formula & symmetry & method & calculated minimum direct energy gap [eV] & calculated band gap with SOC [eV] & density ρ [g/cc] & energy relative to the most stable decomposition products [meV atom⁻¹] & lab value \\
\hline
In₂O₅Zn₂ & #160 & HSE & 2.47 & 2.46 & 6.29 & 86 & In2O5Zn2 (phase not stated): band gap = 2.9 eV (3.6e+20 carriers per cm³) \\